Simulation summary

rev-vdW-DF2 gives silicon adatom on the (0001) surface of ruthenium a closest Si(ads)–Ru(surf) contact of 2.36 Å.